Crystal	System	Method	Remark	Result
Si substituting for one Co atom at a depth of 0.9 Å in Co/Si-terminated CoSi(100)	off-site relaxation of Si	RPBE on rescaled rev-vdW-DF2 geometries	the same calculation in rev-vdW-DF2 missed its lab check on pure metals; the clean slab may be magnetic	Si_Co defect formation energy (μ_Si from solid Si, μ_Co from ferromagnetic bulk Co) 0.97 eV
one Sb-for-Si substitution 0.5 Å deep in tetragonal WSi2(112) with Si termination	-	r²SCAN+rVV10 on rescaled rev-vdW-DF2 geometries	the same calculation in rev-vdW-DF2 missed its lab check on pure metals	energy change on replacing one silicon atom with antimony drawn from gaseous SbH3 less 3/2 H2, the removed atom going to solid silicon -1.42 eV; energy change on moving the impurity to this site from an equivalent site 4.4 Å below the surface -2.15 eV
O in place of one Si atom 0.4 Å below the Si-terminated ZrSi2(021) surface	axes c < a < b, O relaxes off the site	RPBE on rescaled rev-vdW-DF2 geometries	the same calculation in rev-vdW-DF2 missed its lab check on pure metals	O_Si defect formation energy with chemical potentials from gas-phase H2O minus H2 for O and the elemental solid for Si -0.58 eV; energy change on moving the impurity to this site from an equivalent site 5.3 Å below the surface -2.80 eV
Ga_Al in CoAl(110) (Al/Co-terminated, site depth 4.1 Å)	-	r²SCAN+rVV10 on rescaled rev-vdW-DF2 geometries	the same calculation in rev-vdW-DF2 missed its lab check on pure metals; the slab may have a lower magnetic state	energy change on replacing one aluminum atom with gallium drawn from gaseous GaH3 less 3/2 H2, the removed atom going to solid aluminum -0.88 eV